Crystal, Symmetry, Method, Result
C14H12B2O4, "P21/c, No. 14", r²SCAN+rVV10 shifted to the HSE06 gap, refractive index at long wavelengths 1.91; electronic permittivity 3.65; refractive index at 589 nm 2.04; birefringence at long wavelengths 0.700; birefringence at 589 nm 0.936; onset of direct absorption at 1 per μm 3.41 eV
SrReO4Cl, "C2/m, No. 12", r²SCAN shifted to the HSE06 gap, onset of direct absorption at 1 per μm 3.94 eV; computed onset above band gap 0.45 eV; onset of direct absorption at 10 per μm 4.49 eV; direct absorption at 589 nm 0.00 per μm; efficiency of an ideal solar cell 0.5 μm thick by direct absorption 0.1 %
CsKGa2H8, R-3, r2SCAN, quadrupole coupling size (K) 0.423 MHz; highest NQR line (K) 0.212 MHz; field gradient Vzz (Ga) 0.95 ×10²¹ V/m²; field gradient's asymmetry (Ga) 0.00; quadrupole coupling size (Ga) 3.94 MHz; highest NQR line (Ga) 1.97 MHz
2H-silver indium oxide, "P63/mmc, No. 194", r²SCAN shifted to the HSE06 gap, refractive index at long wavelengths 2.15; electronic permittivity 4.61; refractive index at 589 nm 2.23; birefringence at long wavelengths 0.076; birefringence at 589 nm 0.100; onset of direct absorption at 1 per μm 3.50 eV
AlTaW2O8, "P2/c, No. 13", r²SCAN+U, mean electron effective mass 1.70 m_e
Rb2SnP2, Ibam, r²SCAN+rVV10, computed least direct gap 1.88 eV; computed band gap with spin-orbit coupling 1.63 eV
Ni2Ru, "C2/m, No. 12", r2SCAN, magnetisation 0.43 T; spin polarisation at Fermi level -31 %
CsLaZnSe3, "Cmcm, No. 63", r²SCAN+rVV10, field gradient Vzz (Cs) 3.08 ×10²¹ V/m²; field gradient's asymmetry (Cs) 0.92; quadrupole coupling size (Cs) 0.255 MHz; highest NQR line (Cs) 0.050 MHz; field gradient Vzz (La) 5.36 ×10²¹ V/m²; field gradient's asymmetry (La) 0.13